Computed values

## MgV4GaC2 (No. 187), (11-20) surface, thickness t = 7.3 Å
r2SCAN meta-GGA results
electronic DOS in a window of about ±0.2 eV centered on the Fermi energy: 0.730 states/eV per atom

## 1T-tantalum carbosulfide, two-dimensional crystal, thickness of 2 layers
rVV10 results
electronic DOS in a window of about ±0.2 eV centered on the Fermi energy: 0.289 states/eV per atom

## cobalt (No. 191), (0001) surface, thickness t = 10.4 Å
GGA-PBEsol results
electronic DOS in a window of about ±0.2 eV centered on the Fermi energy: 0.870 states/eV per atom
spin polarization around the Fermi energy: -57.75 %
largest local magnetic moment (spin contribution): 1.996 Bohr magnetons

## Zr2Pt3Si4 (No. 64), (110) surface, thickness t = 7.6 Å
DFT-LDA results
electronic DOS in a window of about ±0.2 eV centered on the Fermi energy: 0.405 states/eV per atom

## Zr2CrN3 (No. 71), (010) surface, thickness t = 4.5 Å
HISS results
electronic DOS in a window of about ±0.2 eV centered on the Fermi energy: 0.195 states/eV per atom
spin polarization around the Fermi energy: -29.91 %
largest local magnetic moment (spin contribution): 3.104 Bohr magnetons

## CaAgGe2 (Pnma), (001) surface, 11.1 Å film
HSE06 hybrid DFT results
electronic DOS in a window of about ±0.2 eV centered on the Fermi energy: 0.216 states/eV per atom

## Ba2Sr2Ca3 (P-1), (010) surface, 17.0 Å film
HSE06 hybrid DFT results
electronic DOS in a window of about ±0.2 eV centered on the Fermi energy: 1.137 states/eV per atom

## Au8Ga2Sb (No. 12), (110) surface, thickness t = 3.7 Å
HSE06 hybrid DFT results
electronic DOS in a window of about ±0.2 eV centered on the Fermi energy: 0.206 states/eV per atom